DFT results

SevenNet-0 (machine-learned potential) gives ErTaO2S2 (R-3m) (remark: without LO-TO splitting) a highest-frequency Γ mode without LO–TO splitting of 612 1/cm.